P substituting for C in Zr4CN3 (P-1) (1 in 4) was studied in DFT (r2SCAN), where its unit cell dimension a equals 3.297 angstrom, its lattice parameter b equals 7.366 angstrom, its lattice parameter c equals 8.712 angstrom, its mean distance between the dopant and its 6 nearest neighbours equals 2.464 angstrom and its relative change in volume per atom equals 2.657 %.
Al₃GaC₃ (Pm) was studied in HLE16, where its harmonic mean of the directional hole effective masses equals 0.677 m_0 and its median optical transition energy E_med equals 5.912 eV.
Sc₃CuO (Cmcm) was studied in HISS, where its calculated band gap Eg equals 0.0 eV.
Within SCAN+rVV10, a neutral Zn-on-Rh antisite in CuZnRhO4 (Imma) (28-atom cell, from the pure elements) (remark: doubtful: it includes the strain energy of another functional's geometry) is found to have an E_form of 0.1 eV.
Within hybrid DFT (HSE06), Bi₂Si₃O₉ (P6₃/m) is found to have a calculated largest Eg near the Fermi energy of 5.026 eV and a calculated gap between the highest occupied and lowest unoccupied levels of 5.026 eV.
The (001) surface of LaAuZn₂ (Cmcm) (13.5 Å thin film) was studied in BLYP, where its mean density of states in a window of roughly ±0.2 eV centred on EF equals 0.736 states/eV per atom.
Within vdW-DF-cx, Pb substituting for In (site 2 of 4) in RhIn5 (Pmma) (1 in 20) (remark: doubtful: it includes the strain energy of another functional's geometry) is found to have a substitution energy E_sub of 0.2 eV.
Within DFT (r2SCAN), Sr₄MgZn₃ (Pmm2) is found to have a unit cell dimension a of 4.713 angstrom, a lattice parameter b of 4.730 angstrom and a lattice parameter c of 11.97 angstrom.
A neutral P-site vacancy (V_P) (site 4 of 4) in In₇GaP₈ (Fmm2) (32 atoms per supercell, pure elements as reference) was studied in hybrid DFT (HSE06), where its E_form equals 3.0 eV.
BaSr₃Ir₂O₉ (P3̄m1) was studied in DFT (PBEsol) (remark: doubtful: the cell and its end members may not have kept one structure), where its enthalpy of mixing ΔH_mix from the P3̄m1 end members Ba₄Ir₂O₉ and Sr₄Ir₂O₉ equals 38.62 meV atom⁻¹.
Within hybrid DFT (HSE06), the (100) surface of FePdNi (I4mm) (6.5 Å thin film) is found to have a mean density of states in a window of roughly ±0.2 eV centred on EF of 0.305 states/eV per atom and a spin polarisation near the Fermi level of -25.20 %.
Within hybrid DFT (HSE06), the (112̄0) surface of TiCrAlC (P6̄m2) (7.3 Å thin film) is found to have a magnetization M of 0.6 Bohr magnetons per atom.
Within DFT (r2SCAN), HfCoAs (Pnma) is found to have a mean density of states in a window of roughly ±0.4 eV centred on EF of 0.394 states/eV per atom.
Within hybrid DFT (HSE06), Ga substituting for Pt in Y4PtAl3 (Pmm2) (1 in 4) is found to have a substitution energy E_sub of 1.4 eV.
Within PBEsol+SOC, GdVO₄ (I4₁/amd) (remark: doubtful) is found to have a maximum site-projected spin moment of 6.742 μB and a largest magnitude of the atomic orbital moment μL of 0.013 μB.
Within DFT (r2SCAN), the (010) surface of Mn2Ag2AlS6 (C2/m) (15.2 Å film) is found to have a workfunction of 5.3 eV.
The (110) surface of HfFePtAl (F4̄3m) (6.6 Å thin film) was studied in DFT (r2SCAN), where its specific surface energy equals 1.8 J/m².
Within hybrid DFT (HSE06), the (001) surface of Ni₄ZnO₅ (Immm) (14.6 Å thin film) (remark: not the ground state) is found to have a magnetization M of 0.8 Bohr magnetons per atom.
A neutral Rb-site vacancy (V_Rb) (8-fold site) in Rb₃PtH₅ (P4/mbm) (36 atoms per supercell, pure elements as reference) was studied in hybrid DFT (HSE06) (remark: doubtful: it includes the strain energy of another functional's geometry), where its E_form equals 3.5 eV.
Within DFT (r2SCAN), a neutral O-site vacancy (V_O) in SrB₂PbO₆ (R3̄) (simulation box of 40 atoms) is found to have a calculated largest Eg near the Fermi energy of 1.886 eV and a calculated gap between the highest occupied and lowest unoccupied levels of 1.692 eV.
CsCrSe2 (R3m) was studied in hybrid DFT (HSE06), where its bulk elastic modulus equals 45 GPa.
A neutral Ga-site vacancy (V_Ga) (next to 2 N) in GaAlNP (Cm) (36 atoms per supercell, pure elements as reference) was studied in mBEEF (remark: doubtful: it includes the strain energy of another functional's geometry), where its E_form equals 3.2 eV.
Within DFT (r2SCAN), Hf substituting for Y in Y2AgNi3Ge4 (C222) (1 in 6) is found to have a substitution energy E_sub of 1.6 eV.
Within DFT (r2SCAN), I at the S position (I_S) (site 1 of 2) in a sheet of Mo₂S₂SeTe (1/12 substitution) (remark: doubtful) is found to have a workfunction of 3.7 eV.
Within DFT (r2SCAN), the (100) surface of Sr₂Pt₄Si₃ (I4̄m2) (6.2 Å thin film) is found to have a calculated band gap Eg of 0.0 eV.
Within hybrid DFT (HSE06), the (110) surface of YAuCuIn (F4̄3m) (9.5 Å thin film) is found to have a calculated band gap Eg of 0.0 eV.
Within hybrid DFT (HSE06), the (0001) surface of V₄Mo₃ (R3̄m) (6.2 Å thin film) is found to have a workfunction of 3.7 eV.
Within MS-PBEl, Cd at the Ga position (Cd_Ga) (next to 1 Ga and 3 Te) in a sheet of Ga₂TeS (1/18 substitution) (remark: doubtful: it includes the strain energy of another functional's geometry) is found to have a substitution energy E_sub of 0.8 eV.
Tb₂O₂Te (I4/mmm) was studied in DFT (PBEsol), where its magnetization M equals 2.4 Bohr magnetons per atom.
Within TM, CdHgSSe (Cm) (remark: doubtful: the gap is so narrow that the bands may be crossed or inverted) is found to have a calculated band gap Eg of 0.1 eV.
A sheet of In₂PbF₄ (I4/mmm) (4L) was studied in vdW-DF3-opt1, where its E_vac − E_CBM equals 3.6 eV.
InGaS₂ (I4/mcm) was studied in SCAN, where its R at 589 nm equals 20.35 %, its 589 nm refractive index equals 2.579, its 193 nm refractive index equals 1.858 and its imaginary refractive index (193 nm) equals 1.737.